Simulation summary

Calculations on a C atom (in C5HCuF6O2; bonded to H and 2 C) of the adsorbed product of the step Si-H* + Cu(hfac)2 → Si-Cu(hfac)* + Hhfac on dimerized Si(100) (2×1) with a monolayer of H, one on each dimer atom (at a coverage of 0.85/nm²) with PBEsol ΔSCF on r2SCAN+rVV10 geometries (remark: its lab check passed, but had no case like this; the product may have lower forms) yield a C 1s BE (vs. E_vac of the adsorbate-free surface, one-point calibration to experiment) of 289.22 eV.
With r2SCAN ΔSCF on r2SCAN+rVV10 geometries, we obtain for a C atom (in C10H31N5Ta, which has no bond to the surface; bonded to 3 H and N; one of 10 alike) of reacted Ta(NMe2)5 (turned into C10H31N5Ta (with H from the slab, with no bond to the surface)) on β-Si3N4(0001) with 6.0 OH and 6.0 NH per nm² (coverage 0.67 per nm²) (remark: its lab check passed, but had no case like this; the surface is metastable, as it has a lower form; other products may be lower) a C 1s BE (vs. E_vac of the adsorbate-free surface, one-point calibration to experiment) of 291.88 eV.
Calculations on a C atom (in a molecule with no bond to the surface; bonded to 2 H and 2 C; one of 2 alike) of intact adsorbed Ru(EtCp)2 on surface-hydroxylated (0001) α-Al2O3 (areal density of bridging OH = 15.3 nm⁻²) (at a coverage of 0.73/nm²) with r2SCAN ΔSCF on r2SCAN+rVV10 geometries (remark: its lab check passed, but had no case like this) yield a C 1s BE (vs. E_vac of the adsorbate-free surface, one-point calibration to experiment) of 289.69 eV.
Calculations on a C atom (bonded to H and 2 C, and to Mo of the surface) of intact adsorbed RuCp2 on adsorbate-free Mo (110) facet (at a coverage of 0.89/nm²) with r2SCAN ΔSCF on r2SCAN+rVV10 geometries (remark: its lab check passed, but had no case like this; partly dissociated, with a bond stretched by over 18%) yield a C 1s binding energy (referenced to the Fermi level, calibrated to one measured line) of 283.89 eV.
Calculations on a C atom (in C14H17Ru; bonded to H, 2 C and Ru; one of 4 alike) of reacted Ru(EtCp)2 (split into C14H17Ru (on Ta) and H (on Ta)) on adsorbate-free Ta (110) facet (at a coverage of 0.81/nm²) with RPBE ΔSCF on r2SCAN+rVV10 geometries (remark: its lab check passed, but had no case like this; other products may be lower; a charge-transfer final state, so the main line may lie higher) yield a C 1s binding energy (referenced to the Fermi level, calibrated to one measured line) of 284.54 eV.
With PBEsol ΔSCF on r2SCAN+rVV10 geometries, we obtain for a C atom (bonded to 3 H and C; one of 2 alike) of intact adsorbed ZnEt2 on bare NiSi(010), in the setting Pnma, whose b is the shortest axis (coverage 0.44 per nm²) (remark: its lab check passed, but had no case like this; the thin slab distorts; the surface is metastable, as it has a lower form; at best metastable, as a reacted form is lower) a C 1s binding energy (referenced to the Fermi level, calibrated to one measured line) of 284.08 eV.
With r2SCAN ΔSCF on r2SCAN+rVV10 geometries, we obtain for a C atom (in C2H3O2; bonded to 3 H and C) of reacted acetic acid (split into C2H3O2 (on Zn) and H (on F)) on fluorinated wurtzite ZnO(0001), with 5.6 bridging F per nm² (coverage 0.92 per nm²) (remark: its lab check passed, but had no case like this; the slab has an unscreened polarization field; the slab's own field lowers the top's lines by roughly 0.2 eV against the substrate's; other products may be lower) a C 1s BE (vs. E_vac of the adsorbate-free surface, one-point calibration to experiment) of 290.60 eV.
With r2SCAN ΔSCF on r2SCAN+rVV10 geometries, we obtain for a C atom (bonded to 2 C and N) of intact adsorbed aniline on bare (110) face of In0.5Ga0.5As (at a coverage of 0.69/nm²) (remark: its lab check passed, but had no case like this; the alloy is an ordered stand-in; less sure, as electrons probably drifted into a level that the hole pulls down) a C 1s BE (vs. E_vac of the adsorbate-free surface, one-point calibration to experiment) of 291.02 eV.
Calculations on a C atom (in a molecule with no bond to the surface; bonded to 3 H and C; one of 2 alike) of intact adsorbed HNEt2 on OH-terminated α-cristobalite SiO2(101) bearing 4.9 single Si–OH groups per square nanometer (at a coverage of 0.61/nm²) with r2SCAN ΔSCF on r2SCAN+rVV10 geometries (remark: its lab check passed, but had no case like this; at best metastable, as a reacted form is lower) yield a C 1s BE (vs. E_vac of the adsorbate-free surface, one-point calibration to experiment) of 290.50 eV.
With PBEsol ΔSCF on r2SCAN+rVV10 geometries, we obtain for a C atom (bonded to H, O and 2 C) of intact adsorbed iPrOH on adsorbate-free Pd (111) facet (at a coverage of 0.95/nm²) a C 1s binding energy (referenced to the Fermi level, calibrated to one measured line) of 286.22 eV.
Calculations on a C atom (in C5H5; bonded to 2 H and 2 C) of reacted MgCp2 (turned into C10H10ClMg (with Cl from the slab, on Cl and Si)) on Cl-terminated Si0.5Ge0.5(100)-(2×1) (one Cl per dimer atom) (at a coverage of 0.82/nm²) with PBEsol ΔSCF on r2SCAN+rVV10 geometries (remark: its lab check passed, but had no case like this; one random arrangement of the alloy; other products may be lower) yield a C 1s BE (vs. E_vac of the adsorbate-free surface, one-point calibration to experiment) of 290.24 eV.
Calculations on a C atom (bonded to H and 2 C) of intact adsorbed hexafluoroacetylacetone (enol) on pristine (001) facet of m-HfO2 (at a coverage of 0.95/nm²) with r2SCAN ΔSCF on r2SCAN+rVV10 geometries (remark: its lab check passed, but had no case like this; the surface is metastable, as it has a lower form; at best metastable, as a reacted form is lower; a bond of the surface opens) yield a C 1s BE (vs. E_vac of the adsorbate-free surface, one-point calibration to experiment) of 290.40 eV.
Calculations on a C atom (bonded to H and 2 C; one of 5 alike) of intact adsorbed aniline on pristine anatase TiO2(101) (at a coverage of 0.86/nm²) with HSE06 ΔSCF on r2SCAN+rVV10 geometries yield a C 1s BE (vs. E_vac of the adsorbate-free surface, one-point calibration to experiment) of 290.12 eV.
With r2SCAN ΔSCF on r2SCAN+rVV10 geometries, we obtain for a C atom (bonded to 3 H and C; one of 2 alike) of intact adsorbed HNEt2 on adsorbate-free Ir (111) facet (at a coverage of 0.98/nm²) (remark: its lab check passed, but had no case like this) a C 1s binding energy (referenced to the Fermi level, calibrated to one measured line) of 284.46 eV.
Calculations on a C atom (bonded to 3 H and C) of intact adsorbed EtSH on bare (10-10) face of GaN (at a coverage of 1.01/nm²) with r2SCAN ΔSCF on r2SCAN+rVV10 geometries (remark: its lab check passed, but had no case like this; at best metastable, as a reacted form is lower) yield a C 1s BE (vs. E_vac of the adsorbate-free surface, one-point calibration to experiment) of 290.53 eV.
With r2SCAN ΔSCF on r2SCAN+rVV10 geometries, we obtain for a C atom (bonded to H and 2 C; one of 4 alike) of intact adsorbed benzene on bare Ge(100) in the p(2×2) buckled-dimer reconstruction (at a coverage of 0.78/nm²) a C 1s BE (vs. E_vac of the adsorbate-free surface, one-point calibration to experiment) of 288.78 eV.
Calculations on a C atom (in C3H9Si; bonded to 3 H and Si; one of 2 alike) of reacted SiMe3Cl (split into C3H9Si (on O and Y) and Cl (on Y)) on Y2O3(111) (bixbyite, clean surface) (at a coverage of 0.52/nm²) with PBEsol ΔSCF on r2SCAN+rVV10 geometries (remark: its lab check passed, but had no case like this; other products may be lower) yield a C 1s BE (vs. E_vac of the adsorbate-free surface, one-point calibration to experiment) of 288.94 eV.
With PBEsol ΔSCF on r2SCAN+rVV10 geometries, we obtain for a C atom (in C4H9O; bonded to 3 H and C; one of 3 alike) of reacted tBuOH (split into C4H9O (on Zr) and H (on O)) on pristine (-111) facet of m-ZrO2 (at a coverage of 0.75/nm²) (remark: its lab check passed, but had no case like this; other products may be lower) a C 1s BE (vs. E_vac of the adsorbate-free surface, one-point calibration to experiment) of 289.67 eV.
Calculations on a C atom (in C6H14N; bonded to 3 H and C; one of 4 alike) of the adsorbed product of the step SiH3* → SiH2* + H* (earlier: SiH3(NiPr2) dissociates at its bond to NiPr2) on bare (100) face of TiN (at a coverage of 0.86/nm²) with RPBE ΔSCF on r2SCAN+rVV10 geometries (remark: its lab check passed, but had no case like this; the product may have lower forms; the hole is probably overscreened in this small cell) yield a C 1s binding energy (referenced to the Fermi level, calibrated to one measured line) of 285.48 eV.
Calculations on a C atom (in C6H7N; bonded to 2 C and N) of reacted aniline (bonded to the surface, from which H2S came loose) on zinc-blende ZnS(110) at one H2S per top Zn, of which 1/3 have split into SH and H (at a coverage of 0.82/nm²) with PBEsol ΔSCF on r2SCAN+rVV10 geometries (remark: its lab check passed, but had no case like this; the surface is metastable, as it has a lower form; other products may be lower) yield a C 1s BE (vs. E_vac of the adsorbate-free surface, one-point calibration to experiment) of 290.60 eV.
With r2SCAN ΔSCF on r2SCAN+rVV10 geometries, we obtain for a C atom (in C8H21N2Si; bonded to 3 H and C; one of 4 alike) of reacted SiH2(NEt2)2 (split into C8H21N2Si (on Cu and O) and H (on Cu)) on bare (111) face of Cu2O (at a coverage of 0.81/nm²) (remark: its lab check passed, but had no case like this; another termination may be more stable; the surface is metastable, as it has a lower form; includes a rearrangement of the slab; other products may be lower) a C 1s BE (vs. E_vac of the adsorbate-free surface, one-point calibration to experiment) of 290.54 eV.
Calculations on a C atom (bonded to 3 H and N; one of 3 alike) of intact adsorbed AlH3(NMe3) on adsorbate-free Ru (0001) facet (at a coverage of 0.99/nm²) with r2SCAN ΔSCF on r2SCAN+rVV10 geometries (remark: its lab check passed, but had no case like this; the hole is probably overscreened in this small cell; a charge-transfer final state, so the main line may lie higher) yield a C 1s binding energy (referenced to the Fermi level, calibrated to one measured line) of 287.59 eV.
Calculations on a C atom (in CHO2; bonded to H and 2 O, and to 2 Ti of the surface) of reacted HCOOH (split into CHO2 (on Ti) and H (on Ti)) on adsorbate-free Ti (0001) facet (at a coverage of 0.84/nm²) with r2SCAN ΔSCF on r2SCAN+rVV10 geometries (remark: its lab check passed, but had no case like this; other products may be lower) yield a C 1s binding energy (referenced to the Fermi level, calibrated to one measured line) of 286.90 eV.
With RPBE ΔSCF on r2SCAN+rVV10 geometries, we obtain for a C atom (bonded to 3 H and O; one of 2 alike) of intact adsorbed SiMe2(OMe)2 on adsorbate-free Cu (111) facet (at a coverage of 1.14/nm²) (remark: its lab check passed, but had no case like this; the hole is probably overscreened in this small cell) a C 1s binding energy (referenced to the Fermi level, calibrated to one measured line) of 286.67 eV.
With PBEsol ΔSCF on r2SCAN+rVV10 geometries, we obtain for a C atom (bonded to O and Co, and to 3 W of the surface; one of 2 alike) of intact adsorbed CoCp(CO)2 on adsorbate-free W (110) facet (at a coverage of 0.88/nm²) (remark: its lab check passed, but had no case like this; at best metastable, as a reacted form is lower) a C 1s binding energy (referenced to the Fermi level, calibrated to one measured line) of 284.87 eV.
With RPBE ΔSCF on r2SCAN+rVV10 geometries, we obtain for a C atom (in CH3; bonded to 3 H, and to Al of the surface) of the adsorbed product of the step AlMe2(OiPr) → AlMe(OiPr)* + Me* on bare Al(111) (coverage 0.91 per nm²) (remark: its lab check passed, but had no case like this; the product may have lower forms) a C 1s binding energy (referenced to the Fermi level, calibrated to one measured line) of 283.22 eV.
With RPBE ΔSCF on r2SCAN+rVV10 geometries, we obtain for a C atom (in C4H12NSi; bonded to 3 H and N; C-N 1.46 Å) of reacted SiMe2(NMe2)2 (split into C4H12NSi (on Ta) and C2H6N (on Ta)) on bare θ-TaN(0001), ending in Ta (at a coverage of 1.12/nm²) (remark: its lab check passed, but had no case like this; the surface is metastable, as it has a lower form; other products may be lower) a C 1s binding energy (referenced to the Fermi level, calibrated to one measured line) of 285.68 eV.
Calculations on a C atom (bonded to 3 H and C; one of 3 alike) of intact adsorbed tBuOH on bare CoSi2(111), ending in a Si-Co-Si trilayer (coverage 0.91 per nm²) with r2SCAN ΔSCF on r2SCAN+rVV10 geometries (remark: its lab check passed, but had no case like this; the hole is probably overscreened in this small cell) yield a C 1s binding energy (referenced to the Fermi level, calibrated to one measured line) of 285.11 eV.
With PBEsol ΔSCF on r2SCAN+rVV10 geometries, we obtain for a C atom (bonded to 3 H and N; the higher in binding energy of 2 such) of intact adsorbed SiMe3(NMe2) on 4H-SiC slab with a bare (11-20) face (at a coverage of 0.93/nm²) (remark: its lab check passed, but had no case like this; at best metastable, as a reacted form is lower) a C 1s BE (vs. E_vac of the adsorbate-free surface, one-point calibration to experiment) of 291.22 eV and a C 1s CLS relative to the substrate component of 3.12 eV.
Calculations on a C atom (bonded to O and Mo, and to O of the surface) of intact adsorbed Mo(CO)6 on adsorbate-free β-Ga2O3(010) (at a coverage of 0.73/nm²) with HSE06 ΔSCF on r2SCAN+rVV10 geometries (remark: its lab check passed, but had no case like this; the surface is metastable, as it has a lower form; less sure, as electrons probably drifted into a level that the hole pulls down) yield a C 1s BE (vs. E_vac of the adsorbate-free surface, one-point calibration to experiment) of 294.20 eV.